First-principles data

Within optB88-vdW//rev-vdW-DF2, the reaction WO2Cl2* + H* → WO2Cl* + HCl* on Si-terminated tetragonal WSi2(112) (remark: this method puts whole depositions too far uphill) is found to have a reaction energy for separately adsorbed reactants and products of 1.11 eV. the reaction TiCpCl2* → TiCpCl* + Cl* on Si-terminated C49-TiSi2(021) (axes a < c < b) was studied in rev-vdW-DF2 (remark: this method puts whole depositions too far uphill; the surface itself rearranges), where its reaction energy for separately adsorbed reactants and products equals -0.10 eV.